{"compound": "WC", "space_group": "P-6m2", "system": "dissolved Cd, rich limits set by the pure elements or spontaneous vacancies, ignoring other compounds", "method": "r2SCAN meta-GGA", "remark": "this method missed its lab check; this route is in doubt", "W-rich equilibrium activation enthalpy of diffusion via V_C, with its most stable site as the zero of energy [eV]": 9.63, "equilibrium activation energy Q for diffusion via C vacancies in the C-rich limit, measured from its lowest-energy site [eV]": 11.02}
{"compound": "HfC", "space_group": "Fm-3m", "system": "dissolved In, rich limits set by the pure elements or spontaneous vacancies, ignoring other compounds", "method": "optB86b-vdW on r2SCAN geometries", "remark": "the same calculation in r2SCAN missed its lab check", "Hf-rich equilibrium activation enthalpy of diffusion via V_C, with its most stable site as the zero of energy [eV]": 3.54, "equilibrium activation energy Q for diffusion via C vacancies in the C-rich limit, measured from its lowest-energy site [eV]": 7.24}